[r2SCAN+rVV10] Sr2MgAg3Sb4 in P-4m2: lightness in the CIE L*a*b* color space = 70, a* = -4, b* (CIELAB color) = -3, C*ab = 5
[r²SCAN] CaPd9Sn2 in P4/mmm: lightness in the CIE L*a*b* color space = 83, a* = 0.00, b* (CIELAB color) = 2, C*ab = 2
[r²SCAN] Mo2Ir3B5 in Imm2: lightness in the CIE L*a*b* color space = 78, a* = 1, b* (CIELAB color) = 0.00, C*ab = 1
[r²SCAN] Y3Mg3Ir2Cu in P-62m: lightness in the CIE L*a*b* color space = 81, a* = -2, b* (CIELAB color) = 2, C*ab = 3
[r²SCAN] Nb5VRh2 in P-4m2: lightness in the CIE L*a*b* color space = 86, a* = -2, b* (CIELAB color) = 1, C*ab = 2
[r²SCAN] BaAuZn2 in R3m: lightness in the CIE L*a*b* color space = 83, a* = -6, b* (CIELAB color) = 23, C*ab = 24
[r²SCAN] Sr2RhAu in P21/m: lightness in the CIE L*a*b* color space = 75, a* = 0.00, b* (CIELAB color) = 0.00, C*ab = 1
[r²SCAN] SrMgPd2Ge2 in P-3m1: lightness in the CIE L*a*b* color space = 83, a* = -4, b* (CIELAB color) = 39, C*ab = 39
[r²SCAN] BaPd in Cmcm: lightness in the CIE L*a*b* color space = 71, a* = 0.00, b* (CIELAB color) = 4, C*ab = 4
[r²SCAN] Y5BiP4 in R-3m: lightness in the CIE L*a*b* color space = 66, a* = 0.00, b* (CIELAB color) = 0.00, C*ab = 0.00
[r²SCAN] Au7Sb in C2/m: lightness in the CIE L*a*b* color space = 86, a* = 1, b* (CIELAB color) = 7, C*ab = 7
[r2SCAN+rVV10] CaNi4Bi12 in Im-3: lightness in the CIE L*a*b* color space = 83, a* = 1, b* (CIELAB color) = 3, C*ab = 3